Calculated properties

At the transition-state theory on r²SCAN+rVV10 level, the reaction O-H* + Hf(NMe2)4 → O-Hf(NMe2)3* + HNMe2 (Hf(NMe2)4 = tetrakis(dimethylamido)hafnium) at a full inhibitor layer of butyl(dimethylamino)dimethylsilane (bound by SiMe2(nBu)(NMe2) + H* → SiC6H15* + C2H7N; 2.5 per nm²) on amorphous HfO2 with 6.7 OH per nm² (1.19 nm² cell, gas at 10 Pa) (remark: not checked against measurements; a surface atom is drawn up, over an unknown barrier; an unconfirmed saddle; one patch of a glass that a learned potential made; with estimated vibrations) shows a log10(ν / s⁻¹) of the reaction out of the adsorbed state at 250 °C of 9.9 and a log10[k(250 °C)/s⁻¹] for the adsorbed precursor state reacting of -16.0.

According to RPBE//r²SCAN+rVV10, the reaction C8H20NSi* + H2O → SiMe2(nBu)(NMe2) + OH* at a full inhibitor layer of butyl(dimethylamino)dimethylsilane (bound by SiMe2(nBu)(NMe2) → SiC8H20N* + ½ H2; 1.9 per nm²) on clean Ru(0001) surface (1.57 nm² supercell) (remark: r2SCAN+rVV10 missed its lab check on layers' densities and losses) has an activation energy Ea referenced to the adsorbed state of 1.06 eV, an ETS relative to the separated reactants of 1.33 eV, a ΔE_rxn (separated reactants → adsorbed products) of 0.39 eV, an overall reaction energy, separated reactants to separated products of -1.20 eV and a desorption energy of the gaseous by-product of -1.59 eV.

According to HSE06-D3(BJ)//r²SCAN+rVV10, the reaction [C6H6N]* + ZnEt2 → Et* + [C6H6N]ZnEt (ZnEt2 = diethylzinc) at a full inhibitor layer of aniline (bound by aniline + OH* → C6H6N* + H2O; 4.5 per nm²) on amorphous Al₂O₃ with 7.2×10¹⁴ OH/cm² (1.11 nm² supercell) (remark: not checked against measurements; a higher saddle may lie on the way; one patch of a glass that a learned potential made; the slab has a lower form) has an ETS relative to the separated reactants of 2.12 eV and an activation energy Ea referenced to the adsorbed state of 2.62 eV.

According to transition-state theory on optB88-vdW//r²SCAN+rVV10, the reaction MoO2Cl2 → MoO2Cl* + Cl* at a full inhibitor layer of 1,2-ethanedithiol (bound by ethanedithiol → C2H5S2* + ½ H2; 3.4 per nm²), less one molecule per cell, on clean TiN(100) (surface cell area 1.78 nm², p = 10 Pa) (remark: not checked against measurements; an unconfirmed saddle; other bonds change too; the product can fall back, so it assumes a further step that takes 1 s; the reference layer relaxed to a lower form; with estimated vibrations) has a log10 of the net rate per site in s⁻¹ at 250 °C, ignoring competing reactions of 4.2, a log10 of the net rate per site in s⁻¹ at 400 °C, ignoring competing reactions of 3.9 and a log10 of the net rate per site in s⁻¹ at 550 °C, ignoring competing reactions of 3.6.